First-principles data

formula	case	method	remark	result
clean W(110) surface	HfCl4 adsorbed on a full inhibitor layer of thiophene (bound by thiophene → C4H4S*; 2.7 per nm²), less one molecule per cell,, 1.48 nm² supercell	transition-state theory on r2SCAN+rVV10	not checked against measurements; with estimated vibrations	Arrhenius activation energy of molecular desorption (250 °C) 2.59 eV; log10 of the prefactor of molecular desorption in s⁻¹ (250 °C) 18.3; log10 of the rate constant of molecular desorption in s⁻¹ (150 °C) -12.6; log10 of the rate constant of molecular desorption in s⁻¹ (250 °C) -6.7; log10 of the rate constant of molecular desorption in s⁻¹ (350 °C) -2.7
amorphous InGaZnO4 with 6.9 OH per nm²	HfCl4 adsorbed on a full inhibitor layer of (dimethylamino)trimethylsilane (bound by SiMe3(NMe2) + H* → SiC3H9* + C2H7N; 3.4 per nm²), less one molecule per cell,, 1.16 nm² cell	transition-state theory on HSE06-D3(BJ)//r2SCAN+rVV10	not checked against measurements; it binds more strongly between the inhibitors; one patch of a glass that a learned potential made; the slab has a lower form; with estimated vibrations	Arrhenius activation energy of molecular desorption (250 °C) 0.54 eV; log10 of the rate constant of molecular desorption in s⁻¹ (150 °C) 10.0; log10 of the rate constant of molecular desorption in s⁻¹ (250 °C) 11.3; log10 of the rate constant of molecular desorption in s⁻¹ (350 °C) 12.1
clean Ru(0001) surface	HfI4 adsorbed on a full inhibitor layer of trimethoxy(propyl)silane (bound by Si(nPr)(OMe)3 → SiC6H15O3* + ½ H2; 1.9 per nm²), less one molecule per cell,, 1.57 nm² supercell	transition-state theory on optB88-vdW//r2SCAN+rVV10	not checked against measurements; with estimated vibrations	Arrhenius activation energy of molecular desorption (250 °C) 4.39 eV; log10 of the rate constant of molecular desorption in s⁻¹ (150 °C) -33.8; log10 of the rate constant of molecular desorption in s⁻¹ (250 °C) -23.8; log10 of the rate constant of molecular desorption in s⁻¹ (350 °C) -17.0
W native oxide, modeled as a-WO$_3$ with 4.1 OH/nm²	HfCl4 adsorbed on a full inhibitor layer of (dimethylamino)trimethylsilane (bound by SiMe3(NMe2) + H* → SiC3H9* + C2H7N; 2.7 per nm²), less one molecule per cell,, 1.46 nm² supercell	transition-state theory on rev-vdW-DF2//r2SCAN+rVV10	not checked against measurements; one patch of a glass that a learned potential made; with estimated vibrations	Arrhenius activation energy of molecular desorption (250 °C) 0.88 eV; log10 of the rate constant of molecular desorption in s⁻¹ (150 °C) 7.2; log10 of the rate constant of molecular desorption in s⁻¹ (250 °C) 9.2; log10 of the rate constant of molecular desorption in s⁻¹ (350 °C) 10.6